Be1 Cd1 S2 (102) (I-42d), outermost layer S, subsurface Cd2Be2S2, from the bulk band edges by HSE -> electron affinity 3.31 eV
Mg1 Se2 Zn1 (010) (Pmn21), outermost layer ZnSe, subsurface ZnSe, from the bulk band edges by HSE -> electron affinity 3.69 eV
Cr1 Cu1 Mn1 O4 (011) (Imma), outermost layer Cu, subsurface 3 O, from the bulk band edges by r²SCAN -> electron affinity 5.49 eV
anti-Ruddlesden–Popper Ba4As2O (101) (I4/mmm), outermost layer BaO, subsurface Ba, from the bulk band edges by r2SCAN+rVV10 -> electron affinity 1.20 eV
As1 In4 P3 (110) (P-43m), outermost layer In2AsP, subsurface In2P2, from the bulk band edges by r2SCAN+rVV10 -> electron affinity 4.52 eV
Ag2 Ba1 P2 Sr1 (0001) (P-3m1), outermost layer a half-occupied layer of Ba, subsurface AgP, from the bulk band edges by r2SCAN+rVV10 (remark: The ionisation energy lies outside the usual range, so it may be wrong) -> electron affinity 1.10 eV
As1 P1 Si1 Zn1 (011) (I212121), outermost layer a half-occupied layer of As, subsurface Zn, from the bulk band edges by r²SCAN -> electron affinity 3.50 eV
F14 Sr4 Zn3 (10-10) (P-62m), outermost layer F, subsurface SrF, from the bulk band edges by r²SCAN -> electron affinity 2.46 eV
Mg3 O4 Zn1 (211) (P-43m), outermost layer a half-occupied layer of Mg2O2, subsurface MgZnO2, from the bulk band edges by r²SCAN -> electron affinity 2.79 eV
NaSr3SbO6 (R-3c), (01-12) surface, ending in half a plane of NaSr over O, from the bulk band edges by HSE -> electron affinity -0.87 eV
Ba1 Ga2 Sb2 (011) (Pnma), outermost layer Sb, subsurface Ga, from the bulk band edges by r2SCAN+rVV10 -> electron affinity 3.53 eV
beta-chromium phosphate (001) (Cmcm), outermost layer a half-occupied layer of Cr, subsurface O, from the bulk band edges by HSE -> electron affinity 2.77 eV
Se4 V1 (10-1) (C2/c), outermost layer Se, subsurface 2 Se and Se, from the bulk band edges by r2SCAN+rVV10 -> electron affinity 4.34 eV
Ca1 Co1 O8 P2 Sr1 (01-1) (P-1), outermost layer 2 O, subsurface O, from the bulk band edges by r2SCAN+U -> electron affinity 2.77 eV
LaP5 (P21/m), (001) surface, ending in La over P, from the bulk band edges by r²SCAN -> electron affinity 3.20 eV
C24H24Cl6Cu2N4O8 (010) (P-1), outermost layer 2 N (out of N2Cl), subsurface a half-occupied layer of H, C2H (out of C3OH), H, C, C, H (out of HCl), C, C (out of CH), 2 H (out of CH2), CH, C (out of CH), CH (out of CH2) and CH, from the bulk band edges by r2SCAN+rVV10 -> electron affinity 4.06 eV
Bi2 O1 Sr4 (101) (I4/mmm), outermost layer a half-occupied layer of SrO, subsurface Sr, from the bulk band edges by r2SCAN+rVV10 -> electron affinity 1.39 eV
spinel CdRh2O4 (111), outermost layer a half-occupied layer of Rh, subsurface Cd, from the bulk band edges by HSE -> electron affinity 1.73 eV
CaP2O6 (P21/c), (011) surface, ending in O over O (out of CaO), Ca, Ca (out of CaO), PO3, 2 O, P and 3 O, from the bulk band edges by r²SCAN -> electron affinity 1.57 eV
Ba3 Ge1 O5 (101) (P4/ncc), outermost layer a half-occupied layer of O, subsurface O, O, Ba2O, O, Ba2Ge2, O, Ba2O, O, O, 2 O and O, from the bulk band edges by r²SCAN -> electron affinity 0.65 eV
As1 Sb3 Se6 (10-1) (P21/m), outermost layer Se, subsurface Sb, Se and Sb, from the bulk band edges by r2SCAN+rVV10 -> electron affinity 4.95 eV
Au1 Bi1 Ca1 Sr1 (111) (F-43m), outermost layer a half-occupied layer of Au, subsurface Ca, from the bulk band edges by HSE -> electron affinity 2.78 eV
La2MgMoO6 (P-1), (1-11) surface, ending in 2 O over O, from the bulk band edges by r2SCAN+U -> electron affinity 3.18 eV
AsPO5 (P212121), (010) surface, ending in O over O and As, from the bulk band edges by HSE -> electron affinity 6.56 eV